Calculated properties

Q: What does r2SCAN give for TiNi2Pt2 [C2/m]?
A: The density of states within about 0.4 eV of the Fermi energy is 1.175 states/eV per atom, the highest Gamma-point phonon wavenumber of the calculated cell is 233.7 1/cm and the ΔE_mix vs. I4/m TiNi4 and I4/m TiPt4 is -69.56 meV per atom.

Task: estimate the PET-OMAD-S (machine-learned potential) result for NaAlGe [F-43m] (remark: without LO-TO splitting).
Answer: top zone-centre optical mode 254 1/cm

Q: What does r²SCAN+SOC give for TiCu2Ga [F-43m]?
A: The average volume per atom is 13 Å³ per atom.

Task: estimate the HISS+SOC result for In2AlGaB2N6 [P1] (pressurized to 4.5 GPa).
Answer: theoretical minimum direct band gap 4.083 eV

Task: estimate the HSE06 result for A15 Nb3Sn (uniaxial [111] strain of +2%).
Answer: density of states within about 0.2 eV of the Fermi energy 1.057 states/eV per atom, total energy per atom referenced to zero strain -3.326 meV per atom and applied uniaxial stress (σ > 0 for tension) 0.587 GPa

Task: estimate the optB86b-vdW result for ZrVSn [P4/nmm] (remark: doubtful: it includes the strain energy of another functional's geometry).
Answer: ΔHf -0.3 eV atom⁻¹

Q: What does PBEsol give for Ba3OSe2 [P-3m1] (remark: without LO-TO splitting)?
A: The top zone-centre optical mode is 259 1/cm.

Task: estimate the MACE-MPA-0 (machine-learned potential) result for Cs2Sb2SeTe3 [P1].
Answer: average volume per atom 48 Å³ per atom

Task: estimate the r²SCAN+rVV10 result for TaNbSi2C4 [P3m1].
Answer: density of states within about 0.2 eV of the Fermi energy 0.348 states/eV per atom

Task: estimate the PET-OMat-S (machine-learned potential) result for Ni3Rh [Pm-3m].
Answer: ΔHf 0.0 eV atom⁻¹

Task: estimate the SevenNet-l3i5 (machine-learned potential) result for Zr2Fe2Al [Immm] (-3% uniaxial strain along [100]) (remark: without LO-TO splitting).
Answer: top zone-centre optical mode 304 1/cm

Q: What does HSE06 give for InBiOTe [Cmme] (pressurized to 1.5 GPa) (remark: without LO-TO splitting)?
A: The top zone-centre optical mode is 379 1/cm.

Q: What does r²SCAN+D3(BJ)-ATM give for BeZnSe2 [Pmn21]?
A: The mean clamped-ion dielectric constant is 5.992 and the mean long-wavelength refractive index is 2.448.

Q: What does HISS give for CoNiCuSn2 [P3m1] (under biaxial strain of +2% in the (11-20) plane)?
A: The average volume per atom is 16 Å³ per atom.

Q: What does LDA give for MgYPt4 [F-43m]?
A: The density of states within about 0.2 eV of the Fermi energy is 0.426 states/eV per atom.

Q: What does PBEsol give for MgB2O4 [C2/c]?
A: The average volume per atom is 8 Å³ per atom.

Q: What does PBEsol give for In3AlSbP3 [Pmm2]?
A: The average volume per atom is 26 Å³ per atom.

Task: estimate the PET-MAD-S 1.6+D3(BJ) (machine-learned potential) result for KBeSb [P-6m2] (remark: without LO-TO splitting).
Answer: top zone-centre optical mode 498 1/cm

Q: What does evGW0@r²SCAN give for GaAl5SbAs5 [P3m1] (-1.5% biaxial strain in the (0001) plane)?
A: The theoretical minimum direct band gap is 1.505 eV.

Q: What does PET-MAD-S 1.6 (machine-learned potential) give for HfZr3O8 [I-42m]?
A: The ΔE_mix vs. P42/nmc HfO2 and P42/nmc ZrO2 is -0.759 meV per atom.

Q: What does r2SCAN give for HgBe3STe3 [Amm2]?
A: The ΔHf is -0.5 eV atom⁻¹.

Q: What does PBEsol give for Ti2PdNi3Al2 [P-4m2] (+4.5% shear, axes [001] and [100])?
A: The lowest optical-branch frequency at the BZ center (negative for an imaginary mode) is 84.70 1/cm.

Task: estimate the PBEsol result for Ag2LaCu [F-43m].
Answer: average volume per atom 20 Å³ per atom

Task: estimate the PET-OMAD-S (machine-learned potential) result for ScIn4GaN6 [C2/m].
Answer: compression modulus 175 GPa